{"formula": "o-HfO2", "sg": "Pca2_1, No. 29", "case": "complex formed by an O interstitial and a substitutional Si impurity at the Hf site, defect charge -1, electron spin 1/2, point symmetry ~C1", "xc": "DD-PBE0 on HSE06 geometries", "remark": "this charge is never the stable one; the electron may be partly the host's own", "net unpaired spin on all hafnium atoms combined [electrons]": -0.02, "net unpaired spin on all oxygen atoms combined [electrons]": 1.02, "net unpaired spin on all silicon atoms combined [electrons]": 0.00}
{"formula": "HfO4Zr", "sg": "Pc, No. 7", "case": "complex formed by a substitutional La impurity at the Zr site and a substitutional La impurity at the Hf site, spin-1/2 center of approximate C1 symmetry in the -1 charge state, polar o-phase, Hf and Zr ordered on alternate (001) planes", "xc": "DFT-HSE06", "remark": "this charge is never the stable one; the defect's images may have set the spin's place", "net unpaired spin on all hafnium atoms combined [electrons]": -0.03, "net unpaired spin on all lanthanum atoms combined [electrons]": 0.01, "net unpaired spin on all oxygen atoms combined [electrons]": 1.03, "net unpaired spin on all zirconium atoms combined [electrons]": -0.01}